Computed values

| formula | system | method | closest bonding distance of adsorbate N to surface Cu [Å] |
|---|---|---|---|
| NH adsorbed on bare Cu(111) | coverage 1.14 per nm², intact | rev-vdW-DF2 | 1.90 |